First-principles data

Task: estimate the WC result for NbMnSi (P-62m).
Answer: magnetization M 0.2 μ_B/atom